monoclinic ZrO2, Ir_Zr, μ_tot(q = -2) = 1 μB, μ_tot(q = -3) = 0 μB by HISS (remark: one charge is never the lowest (negative U)) -> configuration coordinate displacement ΔQ for the -2/-3 transition 3.04 amu^½ Å, ΔR_max between charge states -2 and -3 0.17 Å
interstitial O near the interface of amorphous ZrO2 on amorphous SiO2, 0.4 Å into the amorphous ZrO2 from interface 1, bonded to 1 O + 1 Zr at charge +2, bonded to 1 Si + 1 Zr at charge -2 by HSE (remark: one site in one model; a metastable level; includes a wider rearrangement of the stack; not converged with the cell's size; this method missed its lab check; includes rebonding) -> configuration coordinate displacement ΔQ for the 0/-1 transition 14.9 amu^½ Å